Computed values

I41/amd LuPO4(110) on R-3m Ba3V2O8(0001) was studied in r2SCAN+rVV10, where its work of separation equals 0.762 J/m², its shortest distance across the interface equals 2.32 Å and its interfacial dipole shift equals 3.48 eV.
Within r2SCAN+rVV10, TiSi₂ (010) (Cmcm) on Bi₂Ir₂O₇ (100), lattice match 4 is found to have a work of separation of 3.40 J/m², a shortest distance across the interface of 1.76 Å and a contact potential difference of -0.892 eV.
an ErSb/Cd₂SeTe (110) stack was studied in r2SCAN with HSE06 band edges (remark: this method failed a lab check: a barrier's change between two contacts on one III–V crystal; this method failed a lab check: a barrier's change between two nitrides or other such compounds on Si or Ge; 4f levels left out), where its Schottky barrier to the conduction band equals -0.310 eV and its Schottky barrier to the valence band equals 1.41 eV.
Within r2SCAN+rVV10, Pnma BaSi2O5(100) on P-3m1 Sm2O2S(0001) is found to have a work of separation of 0.352 J/m², a shortest distance across the interface of 2.62 Å and an interfacial dipole shift of -1.10 eV.
Au (111) on t-ZrO₂ (001) was studied in r2SCAN+rVV10, where its shortest distance across the interface equals 2.41 Å and its interfacial dipole shift equals 0.560 eV.
Pnma YCuS2(100) on C2/c SrGeO3(10-1) was studied in r2SCAN+rVV10 with HSE06 band edges, where its VBO (YCuS₂ relative to SrGeO₃) equals 3.03 eV and its CBO (YCuS₂ relative to SrGeO₃) equals 0.411 eV.
TiN (100) on Rb₂HgO₂ (001) was studied in r2SCAN+rVV10 (remark: this method failed a lab check: work of separation), where its work of separation equals 1.98 J/m².
Within r2SCAN+rVV10, F-43m SiGe(110) on Fmmm Rb2P3(001) is found to have a work of separation of 0.420 J/m², a shortest distance across the interface of 3.41 Å and an interfacial dipole shift of 3.68 eV.
Within r2SCAN+rVV10, Re (101̄1) on RbLaO₂ (101̄4), lattice match 2 is found to have a shortest distance across the interface of 1.92 Å and an interfacial dipole shift of 4.03 eV.
ThTaN₃ (Pnma) was studied in r²SCAN, where its ρ equals 11.54 g/cm³, its energy relative to the most stable decomposition products equals -174 meV/atom and its atomization energy per atom equals 7.36 eV atom⁻¹.
Within r2SCAN+rVV10 with HSE06 band edges, the MoSe₂ (0001)/zinc-blende BN (110) heterojunction is found to have a VBO (MoSe₂ relative to BN) of 2.68 eV and a CBO (MoSe₂ relative to BN) of -1.71 eV.
Cd (101̄0) on YCuO₂ (101̄0), lattice match 2 was studied in r2SCAN+rVV10, where its shortest distance across the interface equals 2.33 Å and its interfacial dipole shift equals 0.639 eV.